{"formula": "zinc-blende GaP", "sg": "F-43m", "case": "O on P's site, charge -1", "xc": "DFT (r2SCAN)", "off-center displacement of O [Å]": 0.00}